Simulation summary

[r²SCAN] amorphous InGaZnO4 (cooled at 270 K/ps), O atom (bonded to 1 In, 2 Ga and 1 Zn; 3.88 Å from the defect) at interstitial H (charge -1; as a hydroxyl; nearest metals Zn at 2.4 Å, Ga at 2.4 Å, Ga at 2.8 Å, Ga at 3.4 Å and Ga at 3.6 Å) (remark: not checked against measurements; a learned potential made the glass; metals trap two of the electrons, and in HSE06 such forms are almost never as stable as charge +1; includes a lasting rearrangement of the glass; without the cell's charged background, about 0.2 eV higher per unit of positive charge; with the core hole its sign may differ): O 1s binding energy shift without final-state effects, relative to the O average in the defect-free film = 0.15 eV, initial-state chemical shift of the O 1s XPS binding energy from the same atom's defect-free value = -0.18 eV